Simulation summary

According to SCAN, ScBN2 [#123] (remark: doubtful) has a density of states within about 0.2 eV of the Fermi level of 0.152 states/eV per atom.

At the PW91 level, an ultrathin sheet of PbCrTe3 shows a density of states within about 0.2 eV of the Fermi level of 0.394 states/eV per atom, a spin polarisation near the Fermi level of -2.62 % and a largest spin moment on one atom of 3.369 μB.